## rhombohedral LaAlO3 in R-3c, F on O's site next to Sr on La's site
DFT-HSE06 results
E$_{bind}$ (E$_F$ at the VBM, energy released on pairing): 0.03 eV
E$_{bind}$ (E$_F$ at midgap, energy released on pairing): 0.27 eV
E$_{bind}$ (E$_F$ at the CBM, energy released on pairing): 0.27 eV